Simulation summary

## amorphous HfO$_{2}$ surface with an OH density of 6.7 nm⁻², reaction O-H* + HfCpCl3 → O-HfCl3* + CpH (HfCpCl3 = trichloro(cyclopentadienyl)hafnium) at a full inhibitor layer of aniline (bound by aniline + OH* → C6H6N* + H2O; 4.2 per nm²), 1.19 nm² cell, gas at 10 Pa
transition-state theory on ωB97M-V//r2SCAN+rVV10 results
remark: not checked against measurements; a surface atom is drawn up, over an unknown barrier; from a constrained structure, not a true saddle; one patch of a glass that a learned potential made; the final products' energy is unknown; the inhibitors move aside, over an unknown barrier; with estimated vibrations
log10 of the site-normalized net reaction rate in s⁻¹ at 150 °C, with competing channels neglected: -41.9
log10 of the site-normalized net reaction rate in s⁻¹ at 250 °C, with competing channels neglected: -34.3
log10 of the site-normalized net reaction rate in s⁻¹ at 350 °C, with competing channels neglected: -29.1

## bare TiN(100), reaction Mo(CO)6 → Mo(CO)5* + CO* at a full inhibitor layer of 3-hexyne (bound by hexyne → C6H9* + ½ H2; 2.8 per nm²), 1.78 nm² cell
optB88-vdW//r2SCAN+rVV10 results
remark: not checked against measurements; from a constrained structure, not a true saddle
transition-state level, with the zero of energy at the separated reactants: 0.66 eV
ΔE‡ shift of the TS level by the inhibitor (inhibited − uninhibited, best site on each): 1.48 eV

## α-cristobalite SiO2(101) with 4.9 single silanols per nm², bis(ethylbenzene)molybdenum adsorbed, 1.63 nm² cell
HSE06-D3(BJ)//r2SCAN+rVV10 results
remark: not checked against measurements
adsorption energy for molecular (undissociated) adsorption, negative if favorable: -1.12 eV

## bare ruthenium(0001), reaction C4H7O2* → C4H7O* + O* at a full inhibitor layer of butanoic acid (bound by nPrCOOH → C4H7O2* + ½ H2; 6.3 per nm²), 1.57 nm² cell
transition-state theory on rev-vdW-DF2//r2SCAN+rVV10 results
remark: r2SCAN+rVV10 missed its lab check on layers' densities and losses; faster ways of decomposing weren't searched; the product can fall back, so it assumes a further step that takes 1 s; the products may lie far above their lowest places; with estimated vibrations
log10 of the site-normalized net reaction rate in s⁻¹ at 150 °C, with competing channels neglected: -10.6
log10 of the site-normalized net reaction rate in s⁻¹ at 250 °C, with competing channels neglected: -8.6
log10 of the site-normalized net reaction rate in s⁻¹ at 350 °C, with competing channels neglected: -7.3
log10 of the site-normalized net reaction rate in s⁻¹ at 450 °C, with competing channels neglected: -6.3

## bare tungsten(110), reaction MoOF4 → MoOF3* + F* at a full inhibitor layer of butanethiol (bound by BuSH → C4H9S* + ½ H2; 6.1 per nm²), 1.48 nm² cell, gas at 10 Pa
transition-state theory on r2SCAN+rVV10 results
remark: not checked against measurements; from a constrained structure, not a true saddle; the top may be a constrained point on the way into the layer; with estimated vibrations
log10(k_−1/s⁻¹) for the reverse step at 400 °C: -7.9
log10 of the reaction probability per surface collision at 400 °C: -7.0